DFT results

[DFT (r2SCAN)] CaCu4In8 [C2/m, no. 12], neutral indium vacancy (VIn) (site 2 of 4), 26-atom cell, from the pure elements: formation energy = 0.24 eV
[DFT (LDA)] MgCd2STe2 [P3m1], (11-20) surface, 8.8 Å film: EA = 4.11 eV